With HISS, we obtain for fluorine substituting for oxygen in amorphous InGaZnO4 (O site, originally CN = 3 with r(O–In) = 2.05, 2.06, 2.12 Å, E_C − E_F = 0, w.r.t. ½F2 and ½O2) (remark: a learned potential made the glass; not checked against measurements; one site in one model) a defect formation energy, q = +1 of -0.33 eV.

Calculations on F on O's site in amorphous In-Ga-Zn oxide (In:Ga:Zn = 2:1:3) (mean over sites, Fermi level at the conduction band minimum, against ½F2 and ½O2) with HISS (remark: a learned potential made the glass; not checked against measurements; some of its traps are shallow in r2SCAN, and may ionise in a larger cell) yield a defect formation energy, q = -1 of 0.56 eV.

Calculations on atomic Ti adsorbed on Si-terminated C49-TiSi2(021) (axes a < c < b) with r2SCAN+rVV10//rev-vdW-DF2 (remark: the same calculation in rev-vdW-DF2 missed its lab check) yield a ΔE_f (reference: Ti(s)) of -0.60 eV.

With optB88-vdW//rev-vdW-DF2, we obtain for CH3CH2C adsorbed on Al-terminated γ-TiAl(110) (remark: the same calculation in rev-vdW-DF2 missed its lab check) a ΔE_form (ref. CH4(g) and H2(g)) of 1.98 eV.

Calculations on CH3CH2O_ads on nickel (111) with optB88-vdW//rev-vdW-DF2 (remark: the same calculation in rev-vdW-DF2 missed its lab check) yield a ΔE_form with CH4, H2O and H2 gases as the energy reference of 0.81 eV.

With r2SCAN+rVV10//rev-vdW-DF2, we obtain for CH3N adsorbed on Ru(10-15) (remark: the same calculation in rev-vdW-DF2 missed its lab check) a ΔE_form with CH4, NH3 and H2 gases as the energy reference of 0.08 eV.

Calculations on CH3CHCHN(CH2)CH2 on Si-terminated NiSi2(111) with RPBE//rev-vdW-DF2 (remark: the same calculation in rev-vdW-DF2 missed its lab check) yield a ΔE_form with CH4, NH3 and H2 gases as the energy reference of 6.07 eV.

Calculations on CoO(CH2CHCH2)_ads on cobalt (0001) with optB88-vdW//rev-vdW-DF2 (remark: the same calculation in rev-vdW-DF2 missed its lab check) yield a ΔE_f [Co(s), CH4(g), H2O(g), H2(g) reference] of 2.53 eV.

With DFT (r2SCAN), we obtain for interstitial H near the interface of amorphous Al2O3 on amorphous InGaZnO4 (4.5 Å into the amorphous InGaZnO4 from interface 1, bonded to 1 O at charge +1, bonded to 1 Ga at charge -1, Fermi level at the VBM of amorphous InGaZnO4, against H2 molecules) (remark: one site in one model; its depth differs with its charge; not checked against measurements) a formation energy (q = +1) of -2.31 eV.

Calculations on CH2CC(O)CCHCHC adsorbed on Ir(111) with RPBE//rev-vdW-DF2 (remark: the same calculation in rev-vdW-DF2 missed its lab check) yield a ΔE_form with CH4, H2O and H2 gases as the energy reference of 9.89 eV.

Calculations on interstitial F in amorphous In-Ga-Zn oxide (In:Ga:Zn = 2:1:1) (at a site where it rests at charge -1 as a fluoride ion, with F bonded to In at 2.17 Å, Zn at 2.46 Å, In at 2.48 Å, In at 2.56 Å, Fermi level at the conduction band minimum, against ½F2) with DD-PBE0 (remark: a learned potential made the glass; not checked against measurements; one site in one model) yield a defect formation energy, q = -1 of -3.46 eV.

Calculations on hydrogen interstitial close to the amorphous Al2O3/amorphous In3GaZn2O8 interface (site in a-In3GaZn2O8 at 0.5 Å from interface no. 1, bound to 1 O in the +1 state and to 1 Ga plus 1 Zn in the -1 state, Fermi energy at the a-In3GaZn2O8 valence band edge, vs. H2 molecules) with HISS (remark: one site in one model; not checked against measurements) yield a formation energy (q = +1) of -3.91 eV, a formation energy (q = 0) of 2.37 eV and a formation energy (q = -1) of 4.93 eV.

With rev-vdW-DF2, we obtain for BCl2 on B-precovered Mo(321) (23.4 B/nm²) (A = 1.11 nm²) (remark: this method missed its lab check on clean surfaces; the layer has a lower arrangement that the search missed) a ΔE_form with HCl, BH3 and H2 gases as the energy reference of -2.88 eV.

Calculations on interstitial O2 in a-InGaZnO with In:Ga:Zn = 4:2:3 (at a site beside a void where it rests at charge 0 as a triplet O2 molecule, with O bonded to Zn at 2.35 Å, and O bonded to Zn at 2.41 Å, Fermi level at the conduction band minimum, against O2 gas) with DFT (r2SCAN) (remark: a learned potential made the glass; not checked against measurements, and a related check on crystals missed; without dispersion; one site in one model) yield a defect formation energy, q = 0 of 0.98 eV and a defect formation energy, q = -1 of 0.79 eV.

With hybrid DFT (HSE06), we obtain for one H substituting for O in amorphous In-Ga-Zn oxide (In:Ga:Zn = 2:1:2) (site-averaged, E_F at the CBM, relative to ½O2 and ½H2) (remark: a learned potential made the glass; not checked against measurements) a defect formation energy, q = +1 of 2.92 eV.

Calculations on Al/Ni-terminated NiAl(110) with adsorbed NiCl with optB88-vdW//rev-vdW-DF2 (remark: the same calculation in rev-vdW-DF2 missed its lab check) yield a reaction energy of formation from solid nickel, gaseous HCl and gaseous H2 of -0.59 eV.

Calculations on SiC adsorption on Si-terminated MnP-type RhSi(011), axes ordered b < a < c with optB88-vdW//rev-vdW-DF2 (remark: the same calculation in rev-vdW-DF2 missed its lab check; the surface itself rearranges) yield a ΔE_form with CH4, SiH4 and H2 gases as the energy reference of 2.38 eV.

With optB88-vdW//rev-vdW-DF2, we obtain for Ir(CH3NC(CH3)NCH2)(CO)2 adsorbed on Al/Ir-terminated IrAl(110) (remark: the same calculation in rev-vdW-DF2 missed its lab check) a reaction energy of formation from solid iridium and the gases CH4, NH3, H2O and H2 of 6.31 eV.

Calculations on CH2OH adsorbed on the N-terminated (10-11) surface of ε-TaN with rev-vdW-DF2 (remark: this method missed its lab check) yield a ΔE_form with CH4, H2O and H2 gases as the energy reference of -0.01 eV.

Calculations on cyclo[CCHCHCHCHCH] adsorbed on Si-terminated tetragonal MoSi2(112) precovered with 16.9 Si per nm² (A = 1.24 nm²) with rev-vdW-DF2 (remark: this method missed its lab check on clean surfaces; the surface itself rearranges; the layer rearranges into a lower form than its reference; the layer has a lower arrangement that the search missed) yield a ΔE_form (ref. CH4(g) and H2(g)) of 5.54 eV and an adsorption energy penalty vs. the clean surface (positive = weaker binding) of -0.17 eV.

With rev-vdW-DF2, we obtain for Mo/N-terminated β-Mo2N(001) with adsorbed C2H5 (remark: this method missed its lab check) a ΔE_form (ref. CH4(g) and H2(g)) of 0.75 eV.

Calculations on Al/Rh-terminated RhAl(110) with adsorbed CH3CCCCH2 with RPBE//rev-vdW-DF2 (remark: the same calculation in rev-vdW-DF2 missed its lab check) yield a ΔE_form (ref. CH4(g) and H2(g)) of 7.27 eV.

Calculations on near-interfacial V_O in an amorphous Al2O3/InGa3Zn2O8 bilayer, both layers amorphous (mixed Al/Ga coordination (2 Al, 1 Ga), 1.2 Å inside a-Al2O3 from interface 1, E_F at the top of the a-InGa3Zn2O8 valence band, μ set by molecular O2) with HISS (remark: one site in one model; not checked against measurements) yield a formation energy (q = 0) of 5.59 eV.

With rev-vdW-DF2, we obtain for SiClF adsorbed on Si-terminated t-WSi2(112) (remark: this method missed its lab check) a formation energy referenced to gas-phase HF, SiH4, HCl and H2 of -2.66 eV.

Calculations on amorphous gallium zinc oxide (1:5 Ga:Zn) with one O replaced by F (O position with first-shell Zn at 1.88, 1.90 Å and Ga at 1.98 Å in the undefected host, E_F at the CB minimum, (1/2)F2 and (1/2)O2 as energy references) with DFT (r2SCAN) (remark: a learned potential made the glass; not checked against measurements; one site in one model; in a larger cell the conduction band may take its electrons) yield a defect formation energy, q = -1 of 0.59 eV.

Calculations on self-trapped holes (a peroxide at charge +2) in amorphous In-Ga-Zn oxide (In:Ga:Zn = 3:1:2) (on atoms within a few Å of an O site at the top of the valence band, originally bonded to Zn at 1.96 Å, In at 2.05 Å, In at 2.07 Å, Fermi level at the conduction band minimum, against the perfect film) with HISS (remark: a learned potential made the glass; not checked against measurements, and a related check on crystals missed; a single hole may be bound too weakly; one site in one model) yield a defect formation energy, q = +1 of 2.02 eV.

Calculations on an O vacancy near the interface of amorphous Al2O3 on amorphous SiO2 (0.1 Å into the amorphous SiO2 from interface 2, at a site bonded to 1 Al + 1 Si, Fermi level at the VBM of amorphous Al2O3, against O2 molecules) with DFT (r2SCAN) (remark: one site in one model; not converged with the cell's size; not checked against measurements) yield a formation energy (q = 0) of 5.53 eV.

With optB88-vdW//rev-vdW-DF2, we obtain for CH adsorbed on Rh(111) precovered with 23.8 B per nm² (1.01 nm² cell) (remark: the same calculation in rev-vdW-DF2 missed its lab check on clean surfaces; the surface itself rearranges; the layer rearranges into a lower form than its reference) a ΔE_form (ref. CH4(g) and H2(g)) of 0.52 eV and an adsorption energy penalty vs. the clean surface (positive = weaker binding) of -0.14 eV.

With HISS, we obtain for a-In-Zn-O (In:Zn = 5:1) containing an O_i defect (at a site where it rests at charge 0 as a peroxide ion, with O bonded to In at 2.19 Å, In at 2.20 Å, In at 2.64 Å, and O bonded to In at 2.13 Å, In at 2.29 Å, Fermi level at the conduction band minimum, against ½O2) (remark: a learned potential made the glass; not checked against measurements, and a related check on crystals missed; a single hole may be bound too weakly; one site in one model) a defect formation energy, q = -1 of 0.36 eV.

Calculations on PO adsorbed on Ni/Si-terminated NiSi(111) with rev-vdW-DF2 (remark: this method missed its lab check) yield a ΔE_form with H2O, PH3 and H2 gases as the energy reference of -1.74 eV.

With optB86b-vdW on r2SCAN geometries, we obtain for neutral Va_C in TiC (space group Fm-3m) (remark: not checked against measurements) a formation energy referenced to diamond of 0.86 eV.

With DD-PBE0, we obtain for Cl on O's site in amorphous In-Ga-Zn oxide (In:Ga:Zn = 3:2:1) (at an O site originally bonded to Zn at 2.01 Å, In at 2.04 Å, In at 2.10 Å, Fermi level at the conduction band minimum, against ½Cl2 and ½O2) (remark: a learned potential made the glass; not checked against measurements; one site in one model; the ion has left its site, so it's more like an interstitial near a neutral vacancy) a defect formation energy, q = -1 of 2.00 eV.